DFT results

With r2SCAN linear response, Monte Carlo, we obtain for Fe3Co9Si4 (I4/mmm) (transition: Curie) a Curie temperature by linear response of 1519 K. With r2SCAN linear response, Monte Carlo, we obtain for trigonal Fe4CoNi intermetallic (P-3m1) (transition: Curie) a Curie temperature by linear response of 1973 K.